Computed values

## (1 0 0) tetragonal Fe1 Ge1 Rh2 surface (I4/mmm), d_slab = 7.9 Å
LDA results
remark: doubtful: it includes the strain energy of another functional's geometry
surface energy: 2.29 J/m2

## MnIr3 (Pm-3m)
HSE06 results
magnetic moment: 0.72 Bohr magnetons per atom

## (1 0 1) tetragonal Ag1 Ge2 Hf1 surface (P4/nmm), d_slab = 3.6 Å
HSE06 results
density of states N(E) averaged over approximately EF ± 0.2 eV: 0.477 states/eV per atom

## monoclinic Nb1 S4 Te4 W3 (Pm)
HSE06+D3(BJ) results
density of states N(E) averaged over approximately EF ± 0.4 eV: 0.314 states/eV per atom